{"formula": "FeMgF₆", "sg": "R3̄", "xc": "PET-OMat-S (machine-learned potential)", "lowest zone-centre optic mode frequency (negative when imaginary) [cm⁻¹]": 98.51}